Formula	Space group	Method	Remark	Result
ZnCd3Ta2N6	C2/m	DFT-PBEsol	-	hole effective mass m_h* harmonically averaged over directions 0.537 m_0; maximum zone-centre phonon frequency ω_max of the modelled cell 674.7 cm^-1
Cd2SeTe	I-42d	TASK	-	hole effective mass m_h* harmonically averaged over directions 0.349 m_0
CoAlCl6	C2	HLE17	doubtful	hole effective mass m_h* harmonically averaged over directions 4.215 m_0
Sn2Ge2STe3	Pm	r²SCAN+rVV10	-	hole effective mass m_h* harmonically averaged over directions 0.290 m_0